HSE predicts that trigonal ThCu2Sb2 (P-3m1) (biaxially strained by +1.5% in the (0001) plane) has a calculated band gap of 0.00 eV.

revTPSS gives trigonal Sn3Ge2Pb7 (P3m1) a calculated band gap of 0.00 eV.

DD-RSH-CAM predicts that tetragonal PdN2F14 (I4/m) (biaxially strained by +1.5% in the (001) plane) has a calculated band gap of 9.63 eV.

GW (G0W0 from HSE06) gives tetragonal ordered Ba0.5Sr0.5TiSn2O6 (I4mm) ((001) in-plane biaxial strain of +2%, no out-of-plane cell relaxation) a calculated band gap of 3.16 eV.

r²SCAN predicts that rhombohedral PtCu5Al (R3m) has a calculated band gap of 0.00 eV.

HSEsol predicts that Hf3S5Te (P3m1) (+1.2% biaxial strain in the (0001) plane) has a calculated band gap of 0.00 eV.

HSE gives Fe2Pd2Ni5 (C2/m) (+3% biaxial strain in the (010) plane) a calculated band gap of 0.00 eV.

rVV10 gives monoclinic C28H22O2S4 (P2_1/c) (under 1.5 GPa pressure) a calculated band gap of 0.98 eV.

B1WC gives triclinic C7H6FN3O4S2 (P1) (biaxially strained by -1.2% in the (001) plane) a calculated band gap of 4.63 eV.

TASK gives CrNi3 (Pmmm) (+1.5% biaxial strain in the (001) plane) a calculated band gap of 0.00 eV.

HSE predicts that a 2D sheet of zirconium disulphide has a calculated band gap of 2.08 eV.

HSE gives trigonal PbMn2F6 (P-31m) (FM ordering) a calculated band gap of 4.49 eV.

mBEEF predicts that Ti4InAs3 (P63/mmc) (+3% biaxial strain in the (11-20) plane, other dimensions held) has a calculated band gap of 0.00 eV.

rev-vdW-DF2 predicts that orthorhombic BaSrAu2Sn (Imm2) (Imm2 chemical order, 47% hetero-pairs) has a calculated band gap of 0.00 eV.

DFT-LDA gives zinc metasilicate ilmenite a calculated band gap of 3.90 eV.

GGA-PBEsol predicts that TaPd6Zn (P4/mmm) (at 6 GPa) has a calculated band gap of 0.00 eV.